Q: What does HSE06 give for the (110) surface plane of Ag<sub>3</sub>Al<sub>7</sub> intermetallic (No. 12) (5.8 Å thick film)?
A: The theoretical energy band gap is 0.00 eV.

Task: estimate the HSE06 result for a (10-10) slab of Y<sub>3</sub>CuAl<sub>5</sub> intermetallic (slab thickness of about 12 Å, surface indexed in the ordered cell).
Answer: theoretical energy band gap 0.00 eV

Q: What does HSEsol give for the (001) surface plane of Mn<sub>3</sub>Ni<sub>2</sub> intermetallic (No. 123) (7.6 Å thick film)?
A: The theoretical energy band gap is 0.00 eV.

Q: What does HISS give for rhodium nickel silicide (RhNi<sub>3</sub>Si<sub>2</sub>) (No. 26)?
A: The theoretical energy band gap is 0.00 eV.